PBEsol run on ordered Cd0.75Hg0.25S0.25Te0.75 (Pm), at 3 GPa finished: volume = 29.9 Å³ per atom
r²SCAN+rVV10 run on SnS (P3m1), +1.5% biaxial strain in the (0001) plane finished: lattice constant a = 3.809 Å, density = 4.475 g/cm³, mean distance to the nearest neighbour = 2.633 Å, shortest distance from Sn to its first shell of neighbours = 2.633 Å, longest distance from Sn to its first shell of neighbours = 2.633 Å, strain normal to the (0001) plane = -1.809 %; vs experiment: unstrained SnS (herzenbergite, Pnma): density 5.22 g/cm³
LDA run on As4 Be1 Ge2 Mg1 (I-4) finished: electron effective mass = 0.19 electron masses
PBEsol run on Mn-Ir compound Mn3Ir (Pm-3m) finished: density of states within about 0.2 eV of the Fermi level = 1.407 states/eV per atom, mean Fermi velocity = 3.512 10⁵ m/s, spin polarisation near the Fermi level = 7.73 %, largest spin moment on one atom = 0.417 μB; vs experiment: Mn3Ir (L12 (AuCu3 type), Pm-3m): ordered moment 2.6 μB (for Mn)
SOGGA run on tin zirconium selenide (Sn3ZrSe8) (P-3m1) finished: hole mass (harmonic mean over directions) = 0.267 m_e
PBEsol run on sodium lithium titanium sulfide (NaLi3TiS4) (P-43m) (remark: without LO-TO splitting) finished: highest zone-center phonon = 499 cm⁻¹
HSE06 run on Mg-La compound MgLa2 (Cmcm), (001)-plane biaxial strain: +1% finished: computed band gap = 0.00 eV
OFR2 run on Na-Mg-La-Ag compound NaMgLaAg (F-43m), keeping the CaMgLaAg lattice finished: density of states within about 0.2 eV of the Fermi level = 0.975 states/eV per atom, mean Fermi velocity = 3.247 10⁵ m/s
HSE06 run on MgRu2Al3 (P4/mmm) finished: volume = 14.7 Å³ per atom
r2SCAN run on Ca3YLu2Ni6 (Cmmm) finished: density = 6.650 g/cm³, mean distance to the nearest neighbour = 2.823 Å, lattice constant a = 4.739 Å, lattice constant b = 14.24 Å, lattice constant c = 6.743 Å, mean distance from the Ni site to its 14 nearest neighbours = 3.106 Å
rev-vdW-DF2 run on W-Pt-Cu compound WPt2Cu (P4/mmm), (100)-plane biaxial strain: -1.5% finished: density of states within about 0.2 eV of the Fermi level = 0.454 states/eV per atom, mean Fermi velocity = 5.404 10⁵ m/s, energy relative to the unstrained cell = 9.000 meV/atom, mean in-plane stress, positive in tension = -6.693 GPa
HSE06 run on BaSrPtGe (R3m) finished: volume = 37.0 Å³ per atom
LDA run on molybdenum nitride (MoN2) (P63/mmc), under uniaxial strain of +1.6% in the [1-100] direction finished: energy relative to the unstrained cell = 3.514 meV/atom, uniaxial stress, positive in tension = 7.539 GPa
PET-OMat-S (machine-learned potential) run on palladium copper oxide (PdCuO2) (R-3m) (remark: without LO-TO splitting) finished: highest zone-center phonon = 578 cm⁻¹
PBEsol run on ordered Ta0.2Nb0.8 (R-3m) finished: lowest optical phonon at the zone centre (negative if imaginary) = 121.6 cm⁻¹
PBEsol run on W-Ni compound WNi3 (I4/mmm) finished: volume = 11.5 Å³ per atom
PET-OMAD-S (machine-learned potential) run on Mg-Sc-Cu compound MgScCu2 (Fm-3m) finished: volume = 15.7 Å³ per atom
PET-OMAD-S (machine-learned potential) run on ordered In0.4Al0.6N (R-3m), under uniaxial strain of +2% in the [11-20] direction finished: energy relative to the unstrained cell = 4.103 meV/atom, uniaxial stress, positive in tension = 6.592 GPa
SevenNet-l3i5 (machine-learned potential) run on Cd1 Pb4 S4 Se1 (R3m) finished: elastic constant C44 = 25.96 GPa, Poisson's ratio (Hill average) = 0.317, longitudinal speed of sound in a polycrystal = 3.199 km/s, transverse speed of sound in a polycrystal = 1.657 km/s, elastic Debye temperature = 185.6 K
HSE06 run on TlTeH (P-1), +1.6% biaxial strain in the (100) plane finished: computed band gap = 0.44 eV
r2SCAN run on ordered Cd0.6Zn0.4S0.2Te0.8 (Cm), (010)-plane biaxial strain: -2.4% finished: lowest optical phonon at the zone centre (negative if imaginary) = 30.99 cm⁻¹
HSE06 run on La2ZrScGe2 (Immm), at 8 GPa finished: density of states within about 0.2 eV of the Fermi level = 0.870 states/eV per atom
v2-sregTM run on Zr-V-W compound Zr2VW (R-3m) finished: magnetic moment = 0.00 μB per atom
GW (G₀W₀@HSE06) run on Ba2 F1 In1 O3 (P4/nmm) finished: computed smallest direct gap = 5.098 eV